DFT results

crystal; case; method; remark; Gibbs energy change at 25 °C on going from the separated reactants to transition state 1 (Si-F formation accompanied by 2 H transfers) [kJ/mol]; G_rel of the 2nd TS (2 H transfers, T = 25 °C, zero at isolated reactants) [kJ/mol]
Si-Sn bond breaking by HF(aq) in SiGeSn modeled as a SiH2(OH)-SnH3 cluster; 3 added explicit waters, c(etchant) = 1 mol/L, along the associative path; LC-ωPBE-D3(BJ)/SMD//B3LYP-D4; "this method missed its lab check; in ωB97M-V/SMD it lies below a neighboring minimum, so is no barrier from that side"; 52.5; 50.5